crystal; space group; system; theory; remark; result
tetragonal Hf-Ni-Sn compound Hf₂Ni₉Sn; P4/mmm, tetragonal; neutral Hf vacancy defect (VHf), 48 atoms/cell; DFT-PBEsol; -; "average outward relaxation of the first-neighbor shell around the defect -0.083 Å; largest atomic shift in the host crystal 0.088 Å"
hexagonal Ti-Al compound TiAl₂; P6₃/mmc, hexagonal; substitutional Mn impurity at the Ti site (MnTi), substituted fraction x = 1/12; DFT (LDA); doubtful: it includes the strain energy of another functional's geometry; substitutional energy 1.8 eV
LaFeCN; P4/nmm; -; DFT-r2SCAN; -; density of states within about 0.2 eV of the Fermi energy 0.383 states/eV per atom
orthorhombic La-Pd-Zn-Al compound La₂Pd₄ZnAl₃; C222, orthorhombic; -; r2SCAN+SOC; -; density of states within about 0.4 eV of the Fermi energy 0.648 states/eV per atom
tetragonal Co-Pt-Ni-Al compound CoPtNi₂Al₄ (110); P4mm, tetragonal; 6.1 Å slab; PBEsol+DMFT; -; computed VBM–CBM gap 0.0 eV
monoclinic Ag₂HgGeSe₂Te₂; C2, monoclinic; substitutional Ni impurity at the Ag site (NiAg), substituted fraction x = 1/8; r2SCAN+rVV10; doubtful: the moment doesn't fit the electron count, so bands are partly filled on this k-mesh; "total spin moment per cell 1.31 μ_B; maximum spin magnetic moment on a single atom 0.993 μ_B"
rhombohedral potassium lithium bismuth oxide (KLi₆BiO₆); R3̄m, rhombohedral; neutral Li vacancy defect (VLi), 28 atoms/cell; DFT-r2SCAN; -; "average outward relaxation of the first-neighbor shell around the defect 0.109 Å; largest atomic shift in the host crystal 0.193 Å"
rhombohedral magnesium cadmium mercury sulfide (MgCdHg₃S₅); R3m, rhombohedral; -; PET-OMAD-S (machine-learned potential); -; heat of formation -0.5 eV/atom
Be2HgZn3S6; C2; -; PET-MAD-S 1.6+D3(BJ) (machine-learned potential); -; lowest ω_opt(Γ) (< 0 if imaginary) 51.41 cm⁻¹
tetragonal Fe-Pt-Ni compound FePt₂Ni; P4/mmm, tetragonal; substitutional Ru impurity at the Pt site (RuPt), substituted fraction x = 1/16; vdW-DF2; doubtful; total spin moment per cell 35.07 μ_B
monoclinic barium bismuth sulfide (Ba₂Bi₂S₅); C2/m, monoclinic; (110) surface plane, 9.7 Å slab; DFT-PBEsol; -; ionisation energy 3.9 eV
cubic gadolinium copper antimonide (Gd₃Cu₃Sb₄); I4̄3d, cubic; neutral Gd vacancy defect (VGd), 40 atoms/cell; DFT-HSE06; -; maximum spin magnetic moment on a single atom 6.877 μ_B